Simulation summary

* C1 Si13 (space group No. 44), C_Si^{0} (site 3 of 7), C-rich limit, 28-atom supercell: rMS-RPBEl (remark: doubtful: it includes the strain energy of another functional's geometry) formation energy 2.06 eV
* Cu6 Ni1 Pt5 (space group No. 71), Ni_Pt^{0} (site 1 of 3), 36-atom supercell, referenced to the pure elements: PET-OMat-S (machine-learned potential) formation energy 0.26 eV
* La3 O6 Sc1 (space group No. 148), V_O^{0} (next to 1 Sc), 40-atom supercell, referenced to the pure elements: DFT-PBEsol formation energy 6.65 eV
* Hf2Nb4CN5 (space group P3m1), neutral N-on-C antisite, 48-atom cell, from the pure elements: DFT-HSE06 (remark: doubtful: it includes the strain energy of another functional's geometry) formation energy -1.55 eV
* CoNi2 (space group Immm), neutral Ni-on-Co antisite, 27-atom cell, Ni-rich: DFT-PBEsol formation energy -0.01 eV
* TaMoCN (space group P-3m1), neutral O interstitial, 32-atom cell, from the pure elements: WC (remark: doubtful: it includes the strain energy of another functional's geometry) formation energy 0.79 eV
* MoN (space group P63/mmc), neutral Mo vacancy (site 1 of 2), 32-atom cell, N-rich: DFT (LDA) (remark: doubtful: it includes the strain energy of another functional's geometry) formation energy 0.38 eV
* In2 Ti9 Zn1 (space group No. 123), V_In^{0}, 24-atom supercell, referenced to the pure elements: SOGGA (remark: doubtful: it includes the strain energy of another functional's geometry) formation energy 3.94 eV
* Ir1 Nb4 Pd3 Si4 (space group No. 6), V_Si^{0} (site 4 of 4), 24-atom supercell, referenced to the pure elements: DFT-PBEsol formation energy 3.22 eV
* Al4 Mg1 O7 (space group No. 15), V_O^{0} (site 3 of 4), 48-atom supercell, referenced to the pure elements: SevenNet-0 (machine-learned potential) formation energy 6.97 eV
* Pd9 Sb2 Ta1 (space group No. 123), Ta_Pd^{0} (site 4 of 4), 24-atom supercell, referenced to the pure elements: PET-OMAD-S (machine-learned potential) formation energy 0.98 eV
* Al2 Ti1 V1 (space group No. 123), Vac_V^{0}, 36-atom supercell, referenced to the pure elements: r2SCAN+D3(BJ) formation energy 1.90 eV
* Co6 Fe1 Mn5 (space group No. 65), V_Mn^{0} (site 1 of 3), 36-atom supercell, referenced to the pure elements: DFT-PBEsol formation energy 2.33 eV
* PdCuSn (space group I4/mmm), neutral Cu-on-Sn antisite, 30-atom cell, from the pure elements: SCAN (remark: doubtful: it includes the strain energy of another functional's geometry) formation energy 1.36 eV
* Ni1 S4 Zr2 (space group No. 8), Zr_Ni^{0}, 35-atom supercell, referenced to the pure elements: MACE-MPA-0 (machine-learned potential) formation energy -0.24 eV
* Ge2 N8 Si3 Zr1 (space group No. 44), Zr_Ge^{0}, 28-atom supercell, referenced to the pure elements: AM05 (remark: doubtful: it includes the strain energy of another functional's geometry) formation energy -2.01 eV
* Sn4S3Se2Te3 (space group P3m1), neutral S vacancy (site 1 of 3), 36-atom cell, from the pure elements: r2SCAN+D3(BJ) (remark: doubtful: a reported test of magnetic order or of stability may not show what is said of it) formation energy 0.93 eV
* C1 Hf1 N1 Zr1 (space group No. 99), V_Hf^{0} (next to 4 C and 2 N), 48-atom supercell, referenced to the pure elements: DFT-PBEsol formation energy 6.41 eV
* Ag2 Al1 Y3 (space group No. 164), Al_Y^{0} (next to 5 Ag, 3 Al and 6 Y), 36-atom supercell, referenced to the pure elements: DFT-r2SCAN formation energy 0.75 eV
* Br6 Cs2 Ge1 (space group No. 225), Br_Ge^{0}, 36-atom supercell, referenced to the pure elements: PBEsol+D3(BJ) (remark: doubtful: it includes the strain energy of another functional's geometry) formation energy 3.34 eV
* As2 Ga3 In1 P2 (space group No. 160), As_P^{0} (site 3 of 4), 48-atom supercell, referenced to the pure elements: r2SCAN+D4 (remark: doubtful: it includes the strain energy of another functional's geometry) formation energy 0.03 eV
* Au1 K3 Sn4 (space group No. 59), V_Sn^{0} (site 2 of 2), 32-atom supercell, referenced to the pure elements: r2SCAN+rVV10 formation energy 1.60 eV
* Hf4 S1 Se9 Zr1 (space group No. 156), Zr_Hf^{0} (site 4 of 4), 45-atom supercell, referenced to the pure elements: r2SCAN+D3(BJ)-ATM formation energy -0.07 eV
* Al1 As1 Ga2 P2 (space group No. 156), V_Al^{0} (next to 1 As and 3 P), 36-atom supercell, referenced to the pure elements: rSCAN (remark: doubtful: it includes the strain energy of another functional's geometry) formation energy 5.10 eV